## Bi1 In5 Mg2 (Pbam, orthorhombic), neutral Mg vacancy (V_{Mg}), 32-atom supercell, referenced to the pure elements
PET-OMAD-S (machine-learned potential) results
defect formation energy: 0.4 eV

## Zr6C5O (C2/m), neutral Zr vacancy (site 1 of 2), 36-atom cell, from the pure elements
r2SCAN+SOC results
remark: doubtful: it includes the strain energy of another functional's geometry
defect formation energy: 7.0 eV

## ordered Sn₀.₂Ge₀.₆Si₀.₂ (Cm, monoclinic), neutral Si vacancy (V_{Si}) (site 2 of 2), 30-atom supercell, referenced to the pure elements
PET-OMat-S (machine-learned potential) results
defect formation energy: 2.2 eV

## As2 Ga2 In1 P1 (Cm, monoclinic), neutral Ga vacancy (V_{Ga}) (next to 2 As and 2 P), 36-atom supercell, referenced to the pure elements
DFT (r2SCAN) results
defect formation energy: 4.1 eV

## Cr2 W1 (Fd-3m, cubic), neutral Cr-on-W antisite (Cr_{W}), supercell size: 24 atoms, chemical potential limit: Cr-rich
AM05 results
remark: doubtful: it includes the strain energy of another functional's geometry
defect formation energy: 0.9 eV

## CsSnGaF6 (P1), neutral F vacancy (site 1 of 6), 27-atom cell, from the pure elements
hybrid DFT (HSE06) results
remark: doubtful: it includes the strain energy of another functional's geometry
defect formation energy: 5.3 eV

## Ni4 P2 Yb1 (P4₂/mnm, tetragonal), neutral Ni-on-P antisite (Ni_{P}), 28-atom supercell, referenced to the pure elements
PET-OMat-S (machine-learned potential) results
defect formation energy: 2.5 eV

## GeBi4S7 (Cm), neutral S interstitial, 36-atom cell, from the pure elements
hybrid DFT (HSE06) results
remark: doubtful: it includes the strain energy of another functional's geometry
defect formation energy: 1.0 eV

## Cr1 H1 O2 (Cc, monoclinic), neutral O self-interstitial (Oᵢ), 32-atom supercell, referenced to the pure elements
DFT (r2SCAN) results
defect formation energy: 3.2 eV

## As5 Ga7 P2 (Cm, monoclinic), neutral As vacancy (V_{As}) (site 5 of 5), 28-atom supercell, referenced to the pure elements
rMS-RPBEl results
remark: doubtful: it includes the strain energy of another functional's geometry
defect formation energy: 3.2 eV

## Au1 Mn1 Pd14 (P4/mmm, tetragonal), neutral Pd vacancy (V_{Pd}) (site 2 of 5), 32-atom supercell, referenced to the pure elements
MACE-MPA-0 (machine-learned potential) results
defect formation energy: 1.1 eV

## Bi1 Sb1 Se1 Te2, neutral Se-on-Te antisite (Se_{Te}) (site 1 of 4) in a sheet, 20-atom supercell, referenced to the pure elements
PBEsol+D3(BJ) results
remark: doubtful: it includes the strain energy of another functional's geometry
defect formation energy: -0.1 eV